compound	space group	case	theory	lowest ω_opt(Γ) (< 0 if imaginary) [1/cm]
TiS2	P42/nmc	at 8 GPa	PET-MAD-S 1.6 (machine-learned potential)	-118.8
Si	C2/m	-	PET-OMat-S (machine-learned potential)	105.4
Al3Ga3PSb5	P3m1	-	PET-MAD-S 1.6 (machine-learned potential)	31.60
TiSi	Cmmm	-0.5% (010) biaxial strain	optB86b-vdW	126.5
2H-Ge	-	+1.2% (0001) biaxial strain	GFN1-xTB (tight binding)	50.19
MgFeF4	Cmmm	-	PET-OMat-S (machine-learned potential)	63.60
BiAsO4	I-4	-	SevenNet-0 (machine-learned potential)	56.75
rock-salt NbC	Fm-3m	(111)-plane biaxial strain: -4.5%, cell clamped out of plane	MACE-MPA-0 (machine-learned potential)	537.0
3R-WS2	-	at 1 GPa	DFT-LDA	302.6
Sb2Ga2P3As	Pm	-	MACE-MPA-0 (machine-learned potential)	37.00
Mn2SSe	P-6m2	-	GGA-PBEsol	101.1
ZnNa2	I4/mcm	-	GGA-PBE	76.37
Li2TiMoO6	R3	-	PET-OMAD-S (machine-learned potential)	164.3
Li2ClF	P4/mmm	under uniaxial strain of +3% in the [100] direction	PET-OMAD-S (machine-learned potential)	-254.6
Sr3Si2Sb4	C2/c	-	SevenNet-l3i5 (machine-learned potential)	29.50
PbMgS2	R3m	-	GGA-PBE	36.35